Q: What does DFT (r2SCAN) give for FeRh8 [I4/mmm]?
A: The ε″ (interband, 3 eV) is 16 and the ε″ (interband, 5 eV) is 4.1.

Q: What does DFT (r2SCAN) give for ScMg2Al [No. 63]?
A: The ε″ (interband, 0.5 eV) is 45, the ε″ (interband, 0.75 eV) is 39, the ε″ (interband, 1 eV) is 28, the ε″ (interband, 1.25 eV) is 34, the ε″ (interband, 1.5 eV) is 35 and the ε″ (interband, 2 eV) is 21.

Task: estimate the DFT (r2SCAN) result for FeCo2Ni9 [No. 123].
Answer: ε″ (interband, 0.5 eV) 37, ε″ (interband, 0.75 eV) 34, ε″ (interband, 1 eV) 33, ε″ (interband, 1.25 eV) 34, ε″ (interband, 1.5 eV) 33 and ε″ (interband, 2 eV) 26

Task: estimate the DFT (r2SCAN) result for Sc4Ge2O [No. 139].
Answer: ε″ (interband, 3 eV) 10 and ε″ (interband, 5 eV) 7.4

Task: estimate the DFT (r2SCAN) result for Sc2Pt4SnSi [Amm2].
Answer: ε″ (interband, 0.5 eV) 12, ε″ (interband, 0.75 eV) 23, ε″ (interband, 1 eV) 22, ε″ (interband, 1.25 eV) 18, ε″ (interband, 1.5 eV) 19 and ε″ (interband, 2 eV) 19

Task: estimate the r²SCAN+rVV10 result for C [P6/mmm].
Answer: ε″ (interband, 0.5 eV) 5.6, ε″ (interband, 0.75 eV) 6.3, ε″ (interband, 1 eV) 7.3, ε″ (interband, 1.25 eV) 7.2, ε″ (interband, 1.5 eV) 6.4 and ε″ (interband, 2 eV) 5.3

Task: estimate the DFT (r2SCAN) result for Y3CSb [No. 127].
Answer: ε″ (interband, 0.5 eV) 18, ε″ (interband, 0.75 eV) 17, ε″ (interband, 1 eV) 29, ε″ (interband, 1.25 eV) 21, ε″ (interband, 1.5 eV) 15 and ε″ (interband, 2 eV) 8.8

Q: What does DFT (r2SCAN) give for Y2Cu15Al2 [No. 166]?
A: The ε″ (interband, 0.5 eV) is 164, the ε″ (interband, 0.75 eV) is 76, the ε″ (interband, 1 eV) is 36, the ε″ (interband, 1.25 eV) is 21, the ε″ (interband, 1.5 eV) is 14 and the ε″ (interband, 2 eV) is 11.

Q: What does DFT (r2SCAN) give for NaZn13-type LaCu13?
A: The ε″ (interband, 3 eV) is 13 and the ε″ (interband, 5 eV) is 4.2.

Task: estimate the DFT (r2SCAN) result for Rb3Cd4F12 [Im-3m].
Answer: ε″ (interband, 0.5 eV) 0.88, ε″ (interband, 0.75 eV) 0.23, ε″ (interband, 1 eV) 0.09, ε″ (interband, 1.25 eV) 0.26, ε″ (interband, 1.5 eV) 0.14 and ε″ (interband, 2 eV) 0.04

Task: estimate the DFT (r2SCAN) result for Sr2Pd6P3 [No. 189].
Answer: ε″ (interband, 0.5 eV) 43, ε″ (interband, 0.75 eV) 34, ε″ (interband, 1 eV) 25, ε″ (interband, 1.25 eV) 26, ε″ (interband, 1.5 eV) 21 and ε″ (interband, 2 eV) 17

Task: estimate the DFT (r2SCAN) result for TiPd4Pt [No. 12].
Answer: ε″ (interband, 3 eV) 18 and ε″ (interband, 5 eV) 5.6